Simulation summary

r2SCAN+D4 predicts that the (01-13) surface of 1T-SiTe2 (space group P-3m1) has a surface energy of 0.14 J/m².
r2SCAN+rVV10 predicts that TeO2 (space group P212121) has a net magnetic moment of 0.00 μB per atom.
r2SCAN+rVV10 predicts that RaTiO3 (space group R3m) has a formation energy of -3.37 eV per atom.
G0W0 from r2SCAN (with r2SCAN's spin-orbit coupling added) gives InSbSe (space group Pnma) a computed least direct gap by G0W0 with spin-orbit coupling of 1.53 eV and a computed excess of the least direct gap over the band gap by G0W0 with spin-orbit coupling of 0.16 eV.
r²SCAN predicts that Ca2TiO4 (space group Fd-3m) has a shear modulus of 64 GPa and a Young's modulus of 166 GPa.
r2SCAN+rVV10 predicts that CrB-type NbB has a shear modulus of 213 GPa and a Young's modulus of 509 GPa.
HSE06 gives hexagonal InGaO3 a complexity factor of the holes in HSE06 of 5.0, a hole mass in HSE06, in the lightest direction of 1.51 mₑ, a hole mass in HSE06, in the heaviest direction of 3.97 mₑ, a least vertical distance from the holes' band to the next, near its edge, in HSE06 of 0.02 eV, an assured complexity factor of the holes in HSE06 of 5.0 and an assured density-of-states mass of the holes in HSE06 of 7.53 mₑ.
the study of adsorption in HSE06+D4 (starting from r2SCAN's structures) predicts that the (101) surface of La3SbO7 (space group Cmcm) has an adsorption energy of OH by HSE06+D4 of 0.33 eV.